Relaxed structures from a DFT study of Ag on Si's site at the Frank partial of interstitial type in Si (Fd-3m)

They can include metastable forms and reference structures, such as a clean host or a free molecule. Learned potentials proposed many of the starting structures, and made any amorphous part.

The defect in the dipole's cell (AgSi623, charge +1), relaxed in r2SCAN:
624
Lattice="20.0514 -20.3168 -0.0005 20.2121 20.3168 -0.0013 0 0 15.3992" pbc="T T T"
Si 25.364 -12.396 0.014
Si 25.377 -10.053 0.042
Si 18.656 -9.751 0.019
Si 14.123 -9.161 0.012
Si 20.903 -9.009 0.031
Si 14.137 -6.768 0.044
Si 30.094 3.996 0.025
Si 23.338 5.914 0.043
Si 30.053 6.452 0.01
Si 25.574 6.784 0.025
Si 18.801 9.027 0.03
Si 25.588 9.177 -0.003
Si 21.05 9.773 0.01
Si 14.325 10.059 0.047
Si 14.333 12.404 0.018
Si 16.601 12.996 0.009
Si 27.661 -9.526 0.08
Si 27.653 -7.145 0.082
Si 20.921 -6.66 0.062
Si 29.916 -6.564 0.087
Si 23.198 -5.979 0.07
Si 16.372 -5.895 0.06
Si 29.932 -4.167 0.101
Si 23.234 -3.606 0.097
Si 16.384 -3.515 0.102
Si 25.513 -2.901 0.103
Si 11.802 -2.81 0.117
Si 18.661 -2.736 0.1
Si 20.97 0.381 0.129
Si 21.042 2.753 0.093
Si 27.927 2.78 0.078
Si 14.174 2.895 0.15
Si 23.322 3.534 0.076
Si 16.462 3.605 0.116
Si 16.503 5.981 0.081
Si 9.783 6.558 0.117
Si 18.782 6.673 0.059
Si 12.048 7.138 0.099
Si 12.044 9.519 0.076
Si 25.442 -0.484 0.164
Si 18.703 -0.364 0.153
Si 27.682 0.275 0.247
Si 9.763 4.162 0.168
Si 14.184 0.474 0.26
Si 11.919 -0.294 0.419
Si 8.291 -1.34 1.478
Si 6.002 -1.138 1.611
Ag 30.741 0.924 1.705
Si 5.945 1.124 1.669
Si 19.713 -19.139 1.788
Si 6.384 -4.771 1.847
Si 8.502 -3.635 1.844
Si 35.611 -1.789 1.816
Si 33.433 -0.892 1.789
Si 33.279 1.454 1.794
Si 3.833 1.955 1.759
Si 37.772 1.993 1.788
Si 22.12 16.01 1.846
Si 22.061 18.352 1.758
Si 19.912 19.169 1.793
Si 24.123 -16.064 1.881
Si 17.573 -15.981 1.869
Si 19.768 -15.196 1.876
Si 26.447 -13.256 1.938
Si 13.112 -13.16 1.895
Si 19.765 -12.864 1.909
Si 15.294 -12.207 1.908
Si 22 -12.139 1.922
Si 15.288 -9.855 1.935
Si 10.817 -9.573 1.9
Si 17.514 -9.007 1.948
Si 10.861 -7.192 1.893
Si 33.313 -4.729 1.901
Si 35.568 -4.136 1.885
Si 31.471 3.462 1.899
Si 6.367 4.735 1.9
Si 33.415 4.844 1.88
Si 26.737 6.035 1.946
Si 28.869 7.18 1.891
Si 22.2 9.032 1.937
Si 28.907 9.571 1.894
Si 24.428 9.887 1.919
Si 17.699 12.168 1.921
Si 24.432 12.245 1.888
Si 19.934 12.892 1.9
Si 26.616 13.219 1.87
Si 13.245 13.261 1.94
Si 19.923 15.225 1.867
Si 28.744 -10.448 2.007
Si 22.02 -9.803 1.953
Si 24.297 -9.178 1.968
Si 31 -7.509 1.994
Si 24.318 -6.811 1.991
Si 17.523 -6.648 1.981
Si 26.601 -6.19 2.006
Si 12.982 -6.027 1.972
Si 19.784 -5.879 1.99
Si 26.642 -3.772 2.02
Si 12.97 -3.591 2.031
Si 19.81 -3.517 2.022
Si 28.933 -3.124 2.045
Si 22.095 -2.791 2.023
Si 15.232 -2.732 2.037
Si 24.476 2.746 2.001
Si 17.605 2.801 2.045
Si 19.894 3.532 2.02
Si 26.746 3.596 1.977
Si 19.924 5.897 1.987
Si 13.114 6.206 2.029
Si 22.188 6.67 1.968
Si 15.394 6.828 2.004
Si 8.699 7.491 2.026
Si 15.413 9.192 1.973
Si 17.685 9.829 1.952
Si 10.959 10.432 2.001
Si 22.089 -0.414 2.058
Si 17.579 0.425 2.098
Si 24.331 0.352 2.061
Si 10.797 3.155 2.127
Si 13.077 3.799 2.066
Si 28.822 -0.643 2.2
Si 15.31 -0.337 2.161
Si 10.875 0.717 2.42
Si 8.822 -0.069 3.339
Si 5.023 -1.928 3.558
Si 7.146 1.593 3.588
Si 20.742 -18.338 3.71
Si 2.866 -1.159 3.668
Si 36.762 -1.119 3.715
Si 2.829 1.155 3.683
Si 36.748 1.192 3.697
Si 34.588 1.986 3.65
Si 18.862 18.369 3.704
Si 20.839 -15.997 3.797
Si 23.056 -15.263 3.808
Si 16.515 -15.199 3.81
Si 16.454 -12.881 3.832
Si 23.085 -12.949 3.844
Si 18.664 -12.084 3.839
Si 11.963 -10.223 3.828
Si 9.709 -6.539 3.806
Si 5.177 -4.218 3.762
Si 9.726 -4.148 3.791
Si 32.262 -3.897 3.844
Si 32.475 -1.596 3.797
Si 7.449 3.878 3.821
Si 30.083 4.069 3.763
Si 34.566 4.279 3.819
Si 30.038 6.499 3.783
Si 32.139 7.728 3.817
Si 25.59 9.175 3.843
Si 27.753 10.237 3.814
Si 21.049 12.116 3.826
Si 27.791 12.606 3.797
Si 23.262 12.92 3.809
Si 16.602 12.992 3.831
Si 23.22 15.243 3.774
Si 16.616 15.317 3.789
Si 18.841 16.025 3.785
Si 25.364 -12.396 3.863
Si 25.378 -10.053 3.891
Si 18.662 -9.746 3.87
Si 27.661 -9.528 3.926
Si 14.126 -9.155 3.861
Si 20.909 -9.004 3.882
Si 27.656 -7.147 3.926
Si 14.139 -6.764 3.894
Si 20.927 -6.655 3.91
Si 29.921 -6.581 3.922
Si 23.205 -5.973 3.918
Si 16.375 -5.892 3.911
Si 29.948 -4.193 3.93
Si 23.243 -3.599 3.942
Si 25.526 -2.894 3.949
Si 21.052 2.753 3.947
Si 27.924 2.82 3.899
Si 23.335 3.53 3.93
Si 23.343 5.911 3.894
Si 16.502 5.982 3.932
Si 18.78 6.674 3.91
Si 25.58 6.78 3.87
Si 18.8 9.027 3.878
Si 12.042 9.522 3.928
Si 21.049 9.774 3.859
Si 14.325 10.059 3.896
Si 14.332 12.404 3.865
Si 16.387 -3.512 3.955
Si 11.8 -2.81 3.966
Si 18.666 -2.733 3.955
Si 25.436 -0.474 3.989
Si 18.72 -0.362 4.017
Si 27.65 0.321 4.032
Si 21 0.38 4.002
Si 14.172 2.895 4.001
Si 16.459 3.606 3.968
Si 9.762 4.161 4.018
Si 9.782 6.558 3.967
Si 12.047 7.14 3.95
Si 30.633 -0.163 4.086
Si 14.176 0.475 4.114
Si 11.913 -0.294 4.271
Si 8.291 -1.339 5.328
Si 6.002 -1.139 5.461
Si 5.942 1.122 5.519
Si 19.72 -19.142 5.626
Si 33.755 1.17 5.62
Si 31.498 1.463 5.584
Si 3.832 1.955 5.608
Si 37.785 1.999 5.626
Si 22.057 18.352 5.596
Si 19.903 19.163 5.622
Si 24.123 -16.064 5.73
Si 17.586 -15.979 5.73
Si 19.778 -15.195 5.731
Si 13.107 -13.16 5.747
Si 10.817 -9.567 5.749
Si 10.859 -7.188 5.742
Si 6.385 -4.771 5.694
Si 35.628 -4.24 5.742
Si 8.501 -3.634 5.693
Si 35.832 -1.937 5.679
Si 33.729 -1.093 5.672
Si 28.988 -0.783 5.741
Si 6.367 4.736 5.75
Si 33.353 4.843 5.732
Si 28.879 7.18 5.721
Si 28.909 9.572 5.73
Si 24.433 12.244 5.736
Si 19.935 12.89 5.747
Si 26.617 13.218 5.717
Si 19.925 15.222 5.712
Si 22.121 16.01 5.693
Si 26.447 -13.255 5.787
Si 19.768 -12.864 5.761
Si 15.29 -12.201 5.759
Si 22.001 -12.141 5.773
Si 15.288 -9.849 5.785
Si 22.019 -9.806 5.804
Si 24.293 -9.186 5.818
Si 17.517 -9.002 5.799
Si 24.311 -6.823 5.839
Si 17.53 -6.642 5.832
Si 12.981 -6.025 5.821
Si 19.793 -5.872 5.84
Si 33.34 -4.743 5.766
Si 26.776 3.611 5.831
Si 31.235 3.746 5.751
Si 19.925 5.898 5.836
Si 26.746 6.045 5.796
Si 22.19 6.671 5.815
Si 22.201 9.033 5.785
Si 15.413 9.193 5.822
Si 17.684 9.833 5.796
Si 24.431 9.886 5.766
Si 17.697 12.174 5.759
Si 13.253 13.25 5.798
Si 28.744 -10.444 5.857
Si 31.001 -7.496 5.851
Si 26.591 -6.217 5.851
Si 26.627 -3.815 5.862
Si 12.969 -3.589 5.881
Si 19.825 -3.509 5.873
Si 28.909 -3.216 5.865
Si 22.118 -2.784 5.876
Si 15.231 -2.731 5.887
Si 22.161 -0.408 5.931
Si 17.577 0.426 5.947
Si 17.606 2.802 5.894
Si 24.509 2.751 5.854
Si 19.897 3.534 5.869
Si 13.075 3.799 5.917
Si 13.114 6.206 5.879
Si 15.394 6.829 5.854
Si 8.7 7.493 5.876
Si 10.958 10.44 5.854
Si 15.308 -0.336 6.01
Si 24.444 0.354 5.952
Si 10.795 3.154 5.977
Si 10.868 0.717 6.273
Si 8.813 -0.07 7.193
Si 5.018 -1.932 7.407
Si 30.848 0.196 7.386
Si 7.135 1.592 7.443
Si 2.86 -1.162 7.513
Si 2.826 1.153 7.532
Si 34.718 1.979 7.536
Si 20.739 -18.341 7.56
Si 20.844 -16 7.65
Si 5.18 -4.223 7.613
Si 9.724 -4.147 7.641
Si 32.469 -1.571 7.558
Si 36.853 -1.131 7.582
Si 36.852 1.183 7.577
Si 27.791 12.604 7.644
Si 23.221 15.241 7.622
Si 18.859 16.014 7.642
Si 18.931 18.356 7.574
Si 23.06 -15.264 7.661
Si 16.493 -15.201 7.653
Si 23.087 -12.95 7.695
Si 16.451 -12.881 7.681
Si 25.366 -12.395 7.714
Si 18.663 -12.083 7.689
Si 11.964 -10.207 7.681
Si 25.378 -10.052 7.742
Si 18.664 -9.743 7.72
Si 14.127 -9.147 7.712
Si 20.913 -8.999 7.732
Si 14.14 -6.758 7.744
Si 9.708 -6.538 7.657
Si 32.25 -3.877 7.68
Si 7.447 3.876 7.671
Si 30.003 4.228 7.68
Si 34.538 4.267 7.652
Si 23.345 5.914 7.741
Si 30.006 6.601 7.675
Si 25.582 6.785 7.719
Si 32.142 7.751 7.671
Si 18.801 9.03 7.725
Si 25.591 9.178 7.693
Si 21.052 9.774 7.708
Si 14.325 10.052 7.748
Si 27.755 10.235 7.66
Si 21.05 12.115 7.675
Si 14.339 12.394 7.721
Si 23.264 12.919 7.659
Si 16.615 12.96 7.694
Si 16.645 15.273 7.665
Si 27.663 -9.526 7.778
Si 27.654 -7.144 7.78
Si 20.937 -6.647 7.761
Si 29.917 -6.564 7.784
Si 23.219 -5.964 7.769
Si 16.377 -5.888 7.76
Si 29.937 -4.165 7.805
Si 23.27 -3.585 7.793
Si 16.389 -3.51 7.803
Si 25.573 -2.898 7.799
Si 11.799 -2.81 7.817
Si 18.67 -2.731 7.801
Si 25.705 -0.482 7.828
Si 21.009 0.383 7.84
Si 21.059 2.756 7.792
Si 27.974 2.873 7.767
Si 23.343 3.533 7.773
Si 16.46 3.607 7.817
Si 16.503 5.983 7.781
Si 9.781 6.556 7.817
Si 18.781 6.677 7.757
Si 12.045 7.139 7.799
Si 12.041 9.521 7.778
Si 18.726 -0.36 7.859
Si 28.109 0.352 7.947
Si 14.172 2.896 7.85
Si 9.76 4.16 7.867
Si 14.175 0.475 7.962
Si 11.912 -0.294 8.12
Si 8.279 -1.342 9.18
Si 5.988 -1.14 9.315
Si 31.433 1.425 9.319
Si 5.928 1.122 9.374
Si 33.711 1.158 9.406
Si 19.756 -19.143 9.503
Si 6.385 -4.779 9.549
Si 8.499 -3.637 9.545
Si 35.826 -1.944 9.487
Si 33.714 -1.105 9.461
Si 3.813 1.951 9.469
Si 37.831 1.996 9.511
Si 22.13 16.007 9.547
Si 22.083 18.349 9.46
Si 19.939 19.163 9.494
Si 24.124 -16.068 9.582
Si 17.579 -15.98 9.571
Si 19.773 -15.195 9.577
Si 26.446 -13.258 9.638
Si 13.101 -13.173 9.594
Si 19.768 -12.864 9.61
Si 15.283 -12.207 9.607
Si 22.001 -12.141 9.622
Si 15.285 -9.853 9.635
Si 10.815 -9.559 9.603
Si 17.514 -9.004 9.648
Si 10.858 -7.183 9.594
Si 33.328 -4.733 9.61
Si 35.622 -4.245 9.585
Si 31.221 3.715 9.591
Si 6.367 4.733 9.6
Si 33.34 4.824 9.581
Si 26.739 6.05 9.649
Si 28.848 7.232 9.605
Si 22.203 9.035 9.636
Si 28.894 9.605 9.6
Si 24.434 9.886 9.619
Si 17.706 12.157 9.622
Si 24.433 12.244 9.589
Si 19.94 12.885 9.601
Si 26.622 13.206 9.574
Si 13.25 13.257 9.64
Si 19.936 15.217 9.569
Si 28.743 -10.447 9.708
Si 22.019 -9.805 9.654
Si 24.294 -9.183 9.668
Si 30.999 -7.5 9.701
Si 24.314 -6.819 9.693
Si 17.529 -6.644 9.68
Si 26.596 -6.209 9.71
Si 12.981 -6.022 9.672
Si 19.793 -5.873 9.688
Si 26.638 -3.803 9.729
Si 12.969 -3.588 9.731
Si 19.827 -3.509 9.718
Si 22.121 -2.783 9.718
Si 15.232 -2.73 9.735
Si 22.195 -0.408 9.736
Si 24.502 0.348 9.742
Si 24.508 2.748 9.696
Si 17.609 2.803 9.741
Si 19.901 3.537 9.715
Si 26.764 3.608 9.692
Si 19.927 5.903 9.685
Si 13.113 6.206 9.728
Si 22.193 6.672 9.666
Si 15.394 6.826 9.704
Si 8.698 7.491 9.726
Si 15.414 9.189 9.674
Si 17.688 9.822 9.652
Si 10.957 10.438 9.703
Si 28.918 -3.166 9.767
Si 17.578 0.427 9.789
Si 10.795 3.153 9.826
Si 13.075 3.799 9.766
Si 15.309 -0.336 9.856
Si 28.887 -0.726 10.043
Si 10.87 0.716 10.121
Si 8.816 -0.07 11.038
Si 30.869 0.068 11.097
Si 5.016 -1.931 11.269
Si 7.141 1.593 11.287
Si 20.73 -18.344 11.448
Si 32.541 -1.583 11.388
Si 2.858 -1.161 11.386
Si 36.822 -1.134 11.413
Si 2.82 1.152 11.406
Si 36.792 1.18 11.411
Si 34.64 1.958 11.367
Si 18.908 18.36 11.416
Si 20.841 -16.001 11.497
Si 23.057 -15.266 11.508
Si 16.487 -15.21 11.498
Si 23.085 -12.952 11.544
Si 16.444 -12.89 11.528
Si 18.657 -12.09 11.538
Si 11.962 -10.216 11.529
Si 9.709 -6.54 11.512
Si 5.179 -4.222 11.465
Si 9.725 -4.148 11.493
Si 32.245 -3.875 11.53
Si 7.448 3.877 11.521
Si 29.972 4.189 11.52
Si 34.533 4.252 11.495
Si 30 6.573 11.521
Si 32.132 7.74 11.516
Si 25.592 9.175 11.549
Si 27.758 10.23 11.541
Si 21.049 12.116 11.531
Si 27.793 12.6 11.512
Si 23.263 12.92 11.513
Si 16.613 12.964 11.544
Si 23.221 15.243 11.48
Si 16.641 15.278 11.512
Si 18.856 16.016 11.488
Si 25.363 -12.398 11.563
Si 25.376 -10.055 11.592
Si 18.657 -9.75 11.569
Si 27.66 -9.53 11.628
Si 14.124 -9.151 11.562
Si 20.905 -9.007 11.581
Si 27.653 -7.15 11.633
Si 14.139 -6.761 11.593
Si 20.926 -6.656 11.61
Si 29.918 -6.574 11.637
Si 23.204 -5.974 11.619
Si 16.376 -5.89 11.608
Si 23.246 -3.598 11.644
Si 18.671 -2.733 11.647
Si 21.059 2.754 11.639
Si 27.913 2.828 11.634
Si 23.343 3.528 11.623
Si 23.347 5.911 11.592
Si 16.503 5.983 11.631
Si 18.781 6.677 11.61
Si 25.583 6.782 11.579
Si 12.046 7.14 11.649
Si 18.801 9.031 11.583
Si 12.041 9.522 11.628
Si 21.051 9.775 11.56
Si 14.325 10.056 11.596
Si 14.336 12.4 11.566
Si 29.932 -4.183 11.666
Si 16.389 -3.511 11.651
Si 25.531 -2.899 11.657
Si 11.799 -2.81 11.667
Si 25.523 -0.475 11.733
Si 18.733 -0.361 11.691
Si 21.019 0.381 11.66
Si 14.172 2.896 11.698
Si 16.461 3.607 11.665
Si 9.762 4.16 11.718
Si 9.782 6.557 11.667
Si 14.176 0.475 11.809
Si 27.769 0.299 11.853
Si 11.913 -0.294 11.968
Si 8.292 -1.339 13.03
Si 31.341 1.333 13.067
Si 6.003 -1.139 13.165
Si 5.947 1.123 13.224
Si 35.834 -1.93 13.348
Si 33.73 -1.095 13.319
Si 33.627 1.164 13.261
Si 3.838 1.954 13.318
Si 22.042 18.355 13.319
Si 19.678 -19.142 13.366
Si 24.123 -16.063 13.431
Si 17.576 -15.987 13.413
Si 19.77 -15.202 13.423
Si 13.092 -13.19 13.435
Si 10.86 -7.193 13.446
Si 6.385 -4.77 13.4
Si 35.621 -4.232 13.431
Si 8.502 -3.634 13.395
Si 37.728 1.988 13.379
Si 31.217 3.635 13.397
Si 6.368 4.736 13.449
Si 33.321 4.805 13.415
Si 24.433 12.244 13.44
Si 26.616 13.22 13.425
Si 19.923 15.225 13.424
Si 22.118 16.012 13.4
Si 19.883 19.163 13.358
Si 26.448 -13.255 13.488
Si 19.76 -12.871 13.458
Si 15.275 -12.217 13.454
Si 21.993 -12.149 13.471
Si 15.281 -9.862 13.483
Si 22.01 -9.815 13.503
Si 10.816 -9.574 13.456
Si 24.283 -9.196 13.518
Si 17.51 -9.01 13.497
Si 24.295 -6.838 13.542
Si 17.523 -6.65 13.53
Si 12.981 -6.027 13.522
Si 19.785 -5.879 13.538
Si 33.332 -4.732 13.452
Si 19.925 5.897 13.534
Si 26.74 6.038 13.51
Si 22.189 6.669 13.514
Si 28.884 7.158 13.49
Si 22.201 9.032 13.486
Si 15.413 9.194 13.524
Si 28.912 9.556 13.471
Si 17.684 9.835 13.508
Si 24.43 9.886 13.469
Si 17.696 12.177 13.482
Si 19.934 12.893 13.454
Si 13.252 13.259 13.489
Si 28.745 -10.445 13.558
Si 31.002 -7.498 13.554
Si 26.57 -6.232 13.558
Si 26.592 -3.837 13.576
Si 12.97 -3.591 13.58
Si 19.816 -3.516 13.569
Si 28.855 -3.208 13.601
Si 22.102 -2.788 13.572
Si 15.232 -2.732 13.583
Si 22.111 -0.41 13.604
Si 17.582 0.425 13.63
Si 24.365 0.352 13.619
Si 24.486 2.747 13.56
Si 17.606 2.801 13.589
Si 19.896 3.532 13.562
Si 26.755 3.605 13.557
Si 13.078 3.799 13.615
Si 13.115 6.206 13.577
Si 15.395 6.829 13.554
Si 8.7 7.493 13.577
Si 10.959 10.44 13.555
Si 15.312 -0.337 13.7
Si 10.798 3.155 13.676
Si 28.735 -0.794 13.809
Si 10.877 0.717 13.971
Si 30.699 -0.056 14.796
Si 8.825 -0.069 14.891
Si 5.018 -1.928 15.111
Si 7.151 1.594 15.14
Si 32.456 -1.576 15.186
Si 2.859 -1.159 15.223
Si 2.825 1.154 15.238
Si 20.736 -18.34 15.269
Si 20.838 -15.999 15.347
Si 16.501 -15.209 15.339
Si 5.177 -4.218 15.314
Si 9.728 -4.148 15.342
Si 36.754 -1.116 15.307
Si 36.67 1.193 15.302
Si 34.482 1.971 15.266
Si 34.546 4.271 15.321
Si 23.219 15.243 15.326
Si 18.838 16.029 15.345
Si 18.855 18.374 15.298
Si 23.055 -15.264 15.359
Si 16.444 -12.89 15.374
Si 23.084 -12.95 15.393
Si 18.656 -12.09 15.386
Si 11.963 -10.234 15.38
Si 9.71 -6.539 15.359
Si 32.248 -3.874 15.367
Si 7.45 3.879 15.37
Si 32.137 7.713 15.369
Si 27.751 10.239 15.376
Si 21.048 12.116 15.378
Si 27.791 12.607 15.352
Si 23.262 12.92 15.36
Si 16.615 15.321 15.383
